(101)-oriented alpha-cristobalite SiO2 with a silanol number of 4.9 OH/nm2 (all single silanols), reaction O-SiH2(NEt2)* + H2O → O-SiH(NEt2)(OH)* + H2 (co-reactant's ligand exchange; following O-H* + SiH2(NEt2)2 → O-SiH2(NEt2)* + HNEt2; the grafted Si is bonded to one O of the surface), A_cell = 1.63 nm² / r2SCAN+rVV10 / highest occupied orbital energy E_HOMO of the unreacted slab (vacuum level at zero) -6.24 eV / slab LUMO energy relative to vacuum before the reaction step -1.05 eV / change in the supercell dipole moment along the outward surface normal from the pre-reaction surface to the TS -0.10 e Å
antiferrodistortive strontium titanium oxide, Ag_Ti center, q = -1, S = 1, approximate C1 symmetry / DD-PBE0 on HSE06 geometries (remark: some of the distortion may be the host's own) / N↑ − N↓ summed over all Ag atoms 0.85 electrons / N↑ − N↓ summed over all O atoms 1.04 electrons / N↑ − N↓ summed over all Sr atoms -0.02 electrons / N↑ − N↓ summed over all Ti atoms 0.13 electrons
twofold-coordinated N with a dangling bond (bonded to two Si) near Si3N4/Al0.25Ga0.75N interfaces on polar Al0.25Ga0.75N faces, 4.8 Å into the amorphous Si3N4 from interface 2, the N face, (000-1), of Al0.25Ga0.75N against Si3N4, total charge 0, reaction: N-H → bare N + H on a nearby anion / r2SCAN (remark: one path at one site in one model; not checked against measurements) / energy barrier from the initial state to the transition state 0.15 eV / activation energy of the reverse reaction 0.34 eV / reaction energy -0.19 eV
dissociation of adsorbed SiH2Cl2 into adsorbed SiHCl2 and H on Br-covered, Si-terminated tetragonal WSi2(112) (6.4 Br nm⁻²), slab cell with a surface area of 1.24 nm² / harmonic transition-state theory on rev-vdW-DF2 (remark: this method missed its lab check on clean surfaces' barriers; the surface itself rearranges; an adsorbed state may be short-lived; the layer has a lower arrangement that the search missed; the barrier may be too high, as the path starts above the reactants' lowest state; the layer rearranges into a higher form than its reference, and a lower one may exist) / log10 of the forward rate constant in s⁻¹ at 200 °C -5.3 / log10 of the forward rate constant in s⁻¹ at 300 °C -2.3 / log10 of the forward rate constant in s⁻¹ at 400 °C -0.2
bare monoclinic HfO2(-111), recoil ejection of Hf from the surface, kick 50° from the outward normal at a random open azimuth to the Hf atom, which has 6 Hf-O bonds to the surface and lies 0.91 Å below the highest atom, 1.31 nm² cell at 0 K / HSE06 on r2SCAN geometries (remark: not checked against measurements) / energy to remove a neutral Hf atom to infinity without relaxation 24.69 eV
wurtzite gallium(III) nitride, As_N–Li_Ga complex, charge -1, spin 1/2, about C3v symmetry, nucleus: N with 3 Ga at 1.89 to 1.90 Å and 1 Li at 1.96 Å, 3.05 Å from the atom with the most spin, mean of 3 alike / HSE06 / a_iso(¹⁴N) 14.1 MHz / dipolar hyperfine coupling T of ¹⁴N (A∥ = A_iso + 2T) 4.45 MHz / ¹⁴N nuclear quadrupole coupling constant -1.83 MHz / η 0.21 / net unpaired spin inside the atomic Voronoi polyhedron 0.087 electrons / s-orbital spin population in the atom's PAW sphere 0.006 electrons
amorphous In-Ga-Zn oxide (In:Ga:Zn = 3:1:2), O atom (bonded to 3 In and 1 Zn; 3.84 Å from the defect) at an O vacancy with one H 3.6 Å away (charge -1; as H on metal; the missing O was bonded to 3 In and 1 Ga; the metals nearest to the vacant site are Zn at 1.5 Å, Ga at 1.6 Å, In at 2.5 Å, Zn at 2.8 Å and Zn at 3.5 Å) / LAK on r2SCAN geometries (remark: such values missed their lab check; a learned potential made the glass; it may ionize in a larger cell; metals trap two of the electrons, and in HSE06 such forms are almost never as stable as charge +1) / ¹⁷O quadrupolar coupling constant C_Q 2.10 MHz
[VO(C2HO4)(C2H2O4)(OH)(H2O)2]⁺ cation in water, distorted octahedral, singlet, ligand bound by 2 carboxyl O, protonated at carboxyl O ×3; ligand, in any protonation state: oxalate / B3LYP-D4/C-PCM with no outer waters / shortest V–O(carboxyl) bond length 1.871 Å / maximum V–O(carboxyl) bond distance 2.411 Å / V–O_oxo distance 1.552 Å / V–OH distance 1.753 Å / shortest bond distance between vanadium and an aqua ligand 2.066 Å / largest V–Ow bond distance 2.079 Å
anatase titania, Ni_Ti center, charge +2, spin 1, about C2 symmetry, nucleus: O with 1 Ni at 1.84 Å and 2 Ti at 1.98 to 1.99 Å, 2.59 Å from the atom with the most spin, mean of 2 alike / r2SCAN on HSE06 geometries (remark: a lower, rearranged state exists) / eQV_zz/h at the ¹⁷O nucleus -7.40 MHz / net unpaired spin inside the atomic Voronoi polyhedron 0.008 electrons
θ-aluminium oxide, N_O center, O site in a shell of 3 Al, mean radius 1.79 Å, charge states 0 and -1 with net moments of 1 μB and 0 μB respectively, the -1 state being metastable / HSE06 + one-dimensional multiphonon theory (remark: other routes probably dominate; such values missed their lab check badly, and real capture can be far faster) / direct multiphonon hole capture cross-section at 300 K, charge state -1 6.7e-19 cm² / direct multiphonon hole capture cross-section at 150 K, charge state -1 6.8e-19 cm² / direct multiphonon hole capture cross-section at 450 K, charge state -1 1.5e-18 cm² / Cp (300 K, direct multiphonon capture, defect charge q = -1 before capture) 3e-12 cm³/s / local Arrhenius activation energy of the cross-section for capturing a hole at charge -1, near 300 K 0.03 eV
SiH2Cl2(ads) → SiH2Cl(ads) + Cl(ads) on C54 TiSi2(111) (Si termination, CH3CH(CH3)O precoverage 4.4 nm⁻²), slab cell with a surface area of 1.36 nm² / r2SCAN+rVV10//rev-vdW-DF2 (remark: the same calculation in rev-vdW-DF2 missed its lab check on clean surfaces' barriers; the layer has a lower arrangement that the search missed; the surface itself rearranges; counts from the reactant's rearranged layer; the top may be too high, as its layer is in a higher form than the reactant's; the search may have missed a lower arrangement of the layer; getting through the layer probably has a higher barrier) / transition-state energy relative to the gas-phase reactant 1.02 eV
Si3≡Si• dangling bond near the HfO2/Si(001) interface, 0.6 Å into the Si from interface 1, the upper (001) face of Si against HfO2, total charge 0, reaction: Si-H + HF → Si-F + H2 / RPBE + transition-state theory with a kT/h prefactor (remark: one path at one site in one model; not checked against measurements) / log10 of the ZPE-corrected forward rate constant in s⁻¹ at 125 °C 0.0 / log10 of the ZPE-corrected forward rate constant in s⁻¹ at 400 °C 5.5 / base-10 logarithm of the reverse rate constant (s⁻¹) including zero-point energy at 125 °C -6.7 / base-10 logarithm of the reverse rate constant (s⁻¹) including zero-point energy at 400 °C 1.5